Relaxed structures from a DFT study of AlH2(CH2CHCH2) adsorbed on Al-terminated NiAl(100)

They can include metastable forms and reference structures, such as a clean host or a free molecule. Learned potentials proposed many of the starting structures, and made any amorphous part.

A slab (Al49C3H7Ni36), relaxed in rev-vdW-DF2 with the first 48 atoms held:
95
Lattice="10.3862 0 0 -3.9947 9.5872 0 0 0 25" pbc="T T F"
Al 1.997 0.4 6
Al 5.992 1.198 6
Al -0.399 1.997 6
Al 3.595 2.796 6
Al 7.59 3.595 6
Al 1.198 4.394 6
Al 5.193 5.193 6
Al -1.198 5.992 6
Al 2.796 6.791 6
Al 6.791 7.59 6
Al 0.399 8.389 6
Al 4.394 9.188 6
Ni 0 0 7.44
Ni 3.995 0.799 7.44
Ni 7.989 1.598 7.44
Ni 1.598 2.397 7.44
Ni 5.593 3.196 7.44
Ni -0.799 3.995 7.44
Ni 3.196 4.794 7.44
Ni 7.19 5.593 7.44
Ni 0.799 6.392 7.44
Ni 4.794 7.19 7.44
Ni -1.598 7.989 7.44
Ni 2.397 8.788 7.44
Al 1.997 0.4 8.881
Al 5.992 1.198 8.881
Al -0.399 1.997 8.881
Al 3.595 2.796 8.881
Al 7.59 3.595 8.881
Al 1.198 4.394 8.881
Al 5.193 5.193 8.881
Al -1.198 5.992 8.881
Al 2.796 6.791 8.881
Al 6.791 7.59 8.881
Al 0.399 8.389 8.881
Al 4.394 9.188 8.881
Ni 0 0 10.321
Ni 3.995 0.799 10.321
Ni 7.989 1.598 10.321
Ni 1.598 2.397 10.321
Ni 5.593 3.196 10.321
Ni -0.799 3.995 10.321
Ni 3.196 4.794 10.321
Ni 7.19 5.593 10.321
Ni 0.799 6.392 10.321
Ni 4.794 7.19 10.321
Ni -1.598 7.989 10.321
Ni 2.397 8.788 10.321
Al 5.991 1.185 11.745
Al 7.586 3.606 11.75
Al -1.191 5.97 11.734
Al 1.999 0.41 11.79
Al -0.375 2.002 11.784
Al 3.55 2.778 11.775
Al 1.203 4.369 11.779
Al 5.176 5.207 11.768
Al 2.801 6.781 11.771
Al 6.783 7.623 11.757
Al 0.415 8.397 11.754
Al 4.404 9.191 11.768
Ni 8.001 1.621 13.147
Ni 5.535 3.16 13.127
Ni 7.191 5.637 13.129
Ni 0.774 6.37 13.16
Ni -1.556 7.95 13.155
Ni 2.426 8.805 13.24
Ni 10.357 0.047 13.293
Ni 4.05 0.798 13.303
Ni -0.804 3.964 13.28
Ni 3.209 4.762 13.281
Ni 4.783 7.236 13.27
Ni 1.539 2.378 13.406
Al 2.026 0.315 14.594
Al 6.096 1.22 14.631
Al 7.526 3.678 14.562
Al 1.183 4.443 14.616
Al 5.246 5.236 14.608
Al -1.22 5.986 14.585
Al 2.758 6.774 14.59
Al 6.836 7.593 14.583
Al 0.418 8.347 14.579
Al 3.607 2.781 14.656
Al 4.383 9.171 14.705
Al -0.498 2.02 14.8
H 4.119 2.757 16.301
C 8.092 0.447 16.533
Al 5.83 3.256 16.579
C 6.645 1.002 16.672
C 9.222 1.504 16.65
H 5.935 0.176 16.876
H -0.303 1.046 17.169
H 8.921 2.378 17.258
H 4.217 9.271 17.326
H 6.601 1.586 17.62
H 5.749 3.6 18.137

A slab (Al49C3H7Ni36), relaxed in rev-vdW-DF2 with the first 48 atoms held:
95
Lattice="10.3862 0 0 -3.9947 9.5872 0 0 0 25" pbc="T T F"
Al 1.997 0.4 6
Al 5.992 1.198 6
Al -0.399 1.997 6
Al 3.595 2.796 6
Al 7.59 3.595 6
Al 1.198 4.394 6
Al 5.193 5.193 6
Al -1.198 5.992 6
Al 2.796 6.791 6
Al 6.791 7.59 6
Al 0.399 8.389 6
Al 4.394 9.188 6
Ni 0 0 7.44
Ni 3.995 0.799 7.44
Ni 7.989 1.598 7.44
Ni 1.598 2.397 7.44
Ni 5.593 3.196 7.44
Ni -0.799 3.995 7.44
Ni 3.196 4.794 7.44
Ni 7.19 5.593 7.44
Ni 0.799 6.392 7.44
Ni 4.794 7.19 7.44
Ni -1.598 7.989 7.44
Ni 2.397 8.788 7.44
Al 1.997 0.4 8.881
Al 5.992 1.198 8.881
Al -0.399 1.997 8.881
Al 3.595 2.796 8.881
Al 7.59 3.595 8.881
Al 1.198 4.394 8.881
Al 5.193 5.193 8.881
Al -1.198 5.992 8.881
Al 2.796 6.791 8.881
Al 6.791 7.59 8.881
Al 0.399 8.389 8.881
Al 4.394 9.188 8.881
Ni 0 0 10.321
Ni 3.995 0.799 10.321
Ni 7.989 1.598 10.321
Ni 1.598 2.397 10.321
Ni 5.593 3.196 10.321
Ni -0.799 3.995 10.321
Ni 3.196 4.794 10.321
Ni 7.19 5.593 10.321
Ni 0.799 6.392 10.321
Ni 4.794 7.19 10.321
Ni -1.598 7.989 10.321
Ni 2.397 8.788 10.321
Al -0.4 1.99 11.736
Al 2.014 0.395 11.765
Al 5.995 1.187 11.767
Al 3.601 2.799 11.757
Al 7.583 3.6 11.752
Al 1.163 4.412 11.762
Al 5.194 5.195 11.767
Al -1.198 5.992 11.783
Al 2.795 6.803 11.755
Al 6.807 7.559 11.776
Al 0.396 8.398 11.768
Al 4.394 9.186 11.79
Ni 7.978 1.629 13.18
Ni 1.583 2.42 13.164
Ni 5.62 3.188 13.218
Ni 3.135 4.801 13.205
Ni 4.782 7.193 13.239
Ni -3.936 9.54 13.208
Ni 4.038 0.817 13.268
Ni -0.876 3.951 13.262
Ni 7.213 5.517 13.292
Ni 0.82 6.456 13.271
Ni -1.59 7.996 13.292
Ni 2.379 8.775 13.279
Al -0.383 1.946 14.522
Al 2.014 0.459 14.597
Al 3.568 2.84 14.574
Al 1.13 4.379 14.58
Al 5.167 5.162 14.565
Al -1.17 5.98 14.605
Al 2.831 6.732 14.624
Al 6.781 7.54 14.613
Al 4.462 9.231 14.642
Al 6.025 1.258 14.654
Al 0.376 8.425 14.657
Al 7.578 3.569 14.786
H 2.736 7.002 16.323
H 0.823 8.508 16.298
Al 2.615 8.818 16.461
C 6.226 1.715 16.693
C 7.326 2.799 16.659
H 5.238 2.205 16.814
H 8.296 2.325 16.905
H 7.152 3.56 17.442
C 6.401 0.651 17.809
H 5.506 0.531 18.436
H 7.273 0.85 18.446

A slab (Al49C3H7Ni36), relaxed in rev-vdW-DF2 with the first 48 atoms held:
95
Lattice="10.3862 0 0 -3.9947 9.5872 0 0 0 25" pbc="T T F"
Al 1.997 0.4 6
Al 5.992 1.198 6
Al -0.399 1.997 6
Al 3.595 2.796 6
Al 7.59 3.595 6
Al 1.198 4.394 6
Al 5.193 5.193 6
Al -1.198 5.992 6
Al 2.796 6.791 6
Al 6.791 7.59 6
Al 0.399 8.389 6
Al 4.394 9.188 6
Ni 0 0 7.44
Ni 3.995 0.799 7.44
Ni 7.989 1.598 7.44
Ni 1.598 2.397 7.44
Ni 5.593 3.196 7.44
Ni -0.799 3.995 7.44
Ni 3.196 4.794 7.44
Ni 7.19 5.593 7.44
Ni 0.799 6.392 7.44
Ni 4.794 7.19 7.44
Ni -1.598 7.989 7.44
Ni 2.397 8.788 7.44
Al 1.997 0.4 8.881
Al 5.992 1.198 8.881
Al -0.399 1.997 8.881
Al 3.595 2.796 8.881
Al 7.59 3.595 8.881
Al 1.198 4.394 8.881
Al 5.193 5.193 8.881
Al -1.198 5.992 8.881
Al 2.796 6.791 8.881
Al 6.791 7.59 8.881
Al 0.399 8.389 8.881
Al 4.394 9.188 8.881
Ni 0 0 10.321
Ni 3.995 0.799 10.321
Ni 7.989 1.598 10.321
Ni 1.598 2.397 10.321
Ni 5.593 3.196 10.321
Ni -0.799 3.995 10.321
Ni 3.196 4.794 10.321
Ni 7.19 5.593 10.321
Ni 0.799 6.392 10.321
Ni 4.794 7.19 10.321
Ni -1.598 7.989 10.321
Ni 2.397 8.788 10.321
Al 1.983 0.395 11.727
Al 3.602 2.81 11.744
Al 5.999 1.202 11.766
Al -0.42 1.994 11.766
Al 7.592 3.587 11.776
Al 1.185 4.392 11.766
Al 5.19 5.204 11.779
Al -1.18 5.978 11.751
Al 2.816 6.797 11.768
Al 6.781 7.58 11.755
Al 0.414 8.383 11.75
Al 4.383 9.204 11.806
Ni 3.965 0.789 13.14
Ni 1.594 2.376 13.149
Ni 5.61 3.217 13.238
Ni 7.22 5.57 13.199
Ni 0.841 6.4 13.214
Ni -1.584 8.006 13.193
Ni 6.392 9.555 13.21
Ni 7.954 1.656 13.318
Ni -0.848 3.95 13.308
Ni 3.196 4.801 13.259
Ni 4.79 7.22 13.307
Ni 2.403 8.786 13.266
Al 3.579 2.769 14.548
Al -1.141 6.012 14.527
Al 1.998 0.419 14.563
Al 5.912 1.194 14.59
Al -0.357 1.955 14.598
Al 1.193 4.348 14.577
Al 5.207 5.184 14.645
Al 2.763 6.783 14.647
Al 6.859 7.577 14.577
Al 0.374 8.413 14.59
Al 4.38 9.295 14.746
Al 7.555 3.626 14.81
H 6.702 7.599 16.225
H 3.023 6.779 16.293
Al 4.819 7.461 16.521
C 7.017 4.291 16.671
C 5.585 4.87 16.668
H 4.866 4.035 16.794
H 7.732 5.104 16.904
H 7.14 3.54 17.474
C 5.269 5.948 17.734
H 4.425 5.66 18.378
H 6.14 6.166 18.37

A slab (Al49C3H7Ni36), relaxed in rev-vdW-DF2 with the first 48 atoms held:
95
Lattice="10.3862 0 0 -3.9947 9.5872 0 0 0 25" pbc="T T F"
Al 1.997 0.4 6
Al 5.992 1.198 6
Al -0.399 1.997 6
Al 3.595 2.796 6
Al 7.59 3.595 6
Al 1.198 4.394 6
Al 5.193 5.193 6
Al -1.198 5.992 6
Al 2.796 6.791 6
Al 6.791 7.59 6
Al 0.399 8.389 6
Al 4.394 9.188 6
Ni 0 0 7.44
Ni 3.995 0.799 7.44
Ni 7.989 1.598 7.44
Ni 1.598 2.397 7.44
Ni 5.593 3.196 7.44
Ni -0.799 3.995 7.44
Ni 3.196 4.794 7.44
Ni 7.19 5.593 7.44
Ni 0.799 6.392 7.44
Ni 4.794 7.19 7.44
Ni -1.598 7.989 7.44
Ni 2.397 8.788 7.44
Al 1.997 0.4 8.881
Al 5.992 1.198 8.881
Al -0.399 1.997 8.881
Al 3.595 2.796 8.881
Al 7.59 3.595 8.881
Al 1.198 4.394 8.881
Al 5.193 5.193 8.881
Al -1.198 5.992 8.881
Al 2.796 6.791 8.881
Al 6.791 7.59 8.881
Al 0.399 8.389 8.881
Al 4.394 9.188 8.881
Ni 0 0 10.321
Ni 3.995 0.799 10.321
Ni 7.989 1.598 10.321
Ni 1.598 2.397 10.321
Ni 5.593 3.196 10.321
Ni -0.799 3.995 10.321
Ni 3.196 4.794 10.321
Ni 7.19 5.593 10.321
Ni 0.799 6.392 10.321
Ni 4.794 7.19 10.321
Ni -1.598 7.989 10.321
Ni 2.397 8.788 10.321
Al 5.954 1.186 11.744
Al 3.574 2.767 11.748
Al 7.587 3.635 11.744
Al 5.212 5.224 11.748
Al 2.005 0.352 11.822
Al -0.394 1.975 11.751
Al 1.194 4.385 11.758
Al -1.202 6.024 11.805
Al 2.804 6.799 11.759
Al 6.837 7.602 11.822
Al 0.369 8.379 11.806
Al 4.416 9.192 11.75
Ni 7.917 1.647 13.127
Ni 5.57 3.211 13.131
Ni 3.215 4.779 13.12
Ni -0.789 3.946 13.195
Ni 2.446 8.796 13.195
Ni 3.933 0.798 13.317
Ni 1.578 2.342 13.259
Ni 7.166 5.651 13.317
Ni 0.82 6.377 13.297
Ni 4.836 7.23 13.26
Ni -3.961 9.566 13.294
Ni -1.56 7.963 13.708
Al 5.983 1.26 14.574
Al -0.495 2.001 14.563
Al 3.617 2.842 14.578
Al 7.529 3.581 14.574
Al 1.268 4.343 14.584
Al 5.158 5.157 14.578
Al -1.169 5.779 14.622
Al 2.87 6.745 14.584
Al 0.608 8.443 14.622
Al 4.356 9.276 14.562
Al 1.939 0.503 14.825
Al 6.673 7.604 14.826
Al -1.207 7.729 16.314
H -1.021 6.002 16.364
H 0.458 8.222 16.363
C 1.643 0.451 16.851
C 6.607 7.897 16.851
H 0.738 1.074 17.035
H 5.684 8.494 17.034
H 2.479 0.964 17.358
H 6.453 6.928 17.358
C -2.54 8.617 17.413
H -2.487 8.581 18.513

A slab (Al49C3H7Ni36), relaxed in rev-vdW-DF2 with the first 48 atoms held:
95
Lattice="10.3862 0 0 -3.9947 9.5872 0 0 0 25" pbc="T T F"
Al 1.997 0.4 6
Al 5.992 1.198 6
Al -0.399 1.997 6
Al 3.595 2.796 6
Al 7.59 3.595 6
Al 1.198 4.394 6
Al 5.193 5.193 6
Al -1.198 5.992 6
Al 2.796 6.791 6
Al 6.791 7.59 6
Al 0.399 8.389 6
Al 4.394 9.188 6
Ni 0 0 7.44
Ni 3.995 0.799 7.44
Ni 7.989 1.598 7.44
Ni 1.598 2.397 7.44
Ni 5.593 3.196 7.44
Ni -0.799 3.995 7.44
Ni 3.196 4.794 7.44
Ni 7.19 5.593 7.44
Ni 0.799 6.392 7.44
Ni 4.794 7.19 7.44
Ni -1.598 7.989 7.44
Ni 2.397 8.788 7.44
Al 1.997 0.4 8.881
Al 5.992 1.198 8.881
Al -0.399 1.997 8.881
Al 3.595 2.796 8.881
Al 7.59 3.595 8.881
Al 1.198 4.394 8.881
Al 5.193 5.193 8.881
Al -1.198 5.992 8.881
Al 2.796 6.791 8.881
Al 6.791 7.59 8.881
Al 0.399 8.389 8.881
Al 4.394 9.188 8.881
Ni 0 0 10.321
Ni 3.995 0.799 10.321
Ni 7.989 1.598 10.321
Ni 1.598 2.397 10.321
Ni 5.593 3.196 10.321
Ni -0.799 3.995 10.321
Ni 3.196 4.794 10.321
Ni 7.19 5.593 10.321
Ni 0.799 6.392 10.321
Ni 4.794 7.19 10.321
Ni -1.598 7.989 10.321
Ni 2.397 8.788 10.321
Al -1.214 5.958 11.738
Al 2.791 6.782 11.746
Al 6.793 7.606 11.747
Al 0.414 8.411 11.744
Al 4.408 9.2 11.746
Al 2.014 0.416 11.784
Al 5.982 1.228 11.782
Al -0.371 2.002 11.771
Al 3.58 2.785 11.803
Al 7.572 3.6 11.773
Al 1.199 4.361 11.769
Al 5.176 5.187 11.762
Ni 8.02 1.594 13.146
Ni 0.754 6.366 13.129
Ni -1.552 7.944 13.133
Ni 7.164 5.609 13.215
Ni 4.778 7.248 13.196
Ni 2.433 8.823 13.188
Ni 0 0.05 13.25
Ni 4.057 0.816 13.322
Ni -0.786 3.94 13.274
Ni 3.163 4.766 13.26
Ni 1.545 2.375 13.39
Ni 5.535 3.235 13.356
Al 2.719 6.813 14.532
Al 6.85 7.621 14.547
Al 0.416 8.346 14.546
Al 2.036 0.316 14.593
Al 7.616 3.609 14.589
Al 1.179 4.447 14.619
Al 5.135 5.35 14.56
Al -1.212 5.982 14.577
Al 6.104 1.167 14.688
Al 3.568 2.78 14.71
Al 4.422 9.122 14.678
Al -0.472 1.972 14.794
H 5.145 5.148 16.254
H 4.192 2.866 16.423
Al 5.83 3.512 16.445
C 8.202 0.3 16.546
C 6.724 0.735 16.608
C 9.255 1.43 16.648
H 2.098 9.452 16.872
H -0.238 1.043 17.17
H 8.89 2.291 17.238
H 4.401 9.125 17.322
H 6.567 1.47 17.432
